Computed values

LAK on r2SCAN geometries predicts that an In atom (bonded to 5 O and 1 H; to 5 O without the defect; 2.34 Å from the defect) at interstitial H (charge -1; as H on metal; nearest metals In at 1.9 Å, In at 2.3 Å, Ga at 3.2 Å, In at 3.2 Å and In at 3.3 Å) in a-InGaZnO$_4$ at a low density of 5.53 g/cm³ (remark: such values missed their lab check, which had only other elements; a learned potential made the glass; usually not the lowest form at this charge) has a quadrupole coupling C_Q of ¹¹⁵In of -345 MHz.
DFT-r2SCAN predicts that an In atom (with a share of the trapped electrons; neighbours O at 2.18, 2.27, 2.27, 2.30 and 2.37 Å; nearest metal In at 3.07 Å; 2.76 Å from the defect) at interstitial H (charge -1; as a hydroxyl; nearest metals Ga at 2.5 Å, Ga at 2.6 Å, In at 2.8 Å, Ga at 3.1 Å and Ga at 3.1 Å) in amorphous 2:1:1 indium-gallium-zinc oxide (remark: such values missed their lab check, which had only other elements; a learned potential made the glass; it may ionize in a larger cell; metals trap two of the electrons, and in HSE06 such forms are almost never as stable as charge +1; includes a lasting rearrangement of the glass) has a quadrupole coupling C_Q of ¹¹⁵In of -168 MHz and a field-gradient asymmetry η of 0.24.